## S$_2$Se$_2$SnTi in P3m1
rSCAN results
density of states within about 0.4 eV of the Fermi energy: 0.115 states/eV per atom

## AlB$_5$N$_6$ in P$\bar{6}$2m
optB86b-vdW results
remark: doubtful: it includes the strain energy of another functional's geometry
alloy formation enthalpy from the P$\bar{6}$m2 parent compounds BN and AlN: 157.7 meV per atom

## HfS$_2$Se$_4$Sn$_2$ in Cm
r2SCAN+D3(BJ) results
remark: doubtful
directional harmonic mean hole mass ⟨1/m$_h$*⟩⁻¹: 0.367 m_e

## α-PbF2 in Pnma, (010) surface, 5.8 Å film
DFT (r2SCAN) results
electron affinity (EA): 1.45 eV